1. rhombohedral LaAlO3, F_O: DD-RSH-CAM (remark: this charge state isn't settled) F–Al nearest-neighbour bond length for charge +1 2.02 Å, displacement of F from the lattice site in charge state +1 0.01 Å